When W incorporated on the Co sublattice (W(Co)) (6-fold site) in Co7Ge6Hf4 (Im-3m) (1 out of 14) is calculated with DFT-PBEsol, the ΔE_sub is 0.91 eV.
We ran vdW-DF3-opt1 on the (101) surface of HfPd5In4 (P4/mmm) (9.7 Å film) and found that its work function Φ is 4.71 eV.